Computed values

Task: estimate the SevenNet-0 (machine-learned potential) result for a phosphorus-for-carbon substitution (PC) (site 3 of 4) in Zr₂Ta₅C₇ (C2/m) (substituted fraction x = 1/21).
Answer: energy of substitution 0.46 eV

Q: What does PET-OMat-S (machine-learned potential) give for Hf substituting for Sn in CuCrSnS4 (Imma) (1 in 4)?
A: The energy of substitution is -3.28 eV.

Task: estimate the AM05 result for a tin-for-indium substitution (SnIn) (site 2 of 4) in In₇As₄Sb₃ (P1) (substituted fraction x = 1/14) (remark: doubtful: it includes the strain energy of another functional's geometry).
Answer: energy of substitution 0.63 eV

Task: estimate the PET-MAD-S 1.6 (machine-learned potential) result for S substituting for P in In3NPAs (P3m1) (1 in 4).
Answer: energy of substitution -0.77 eV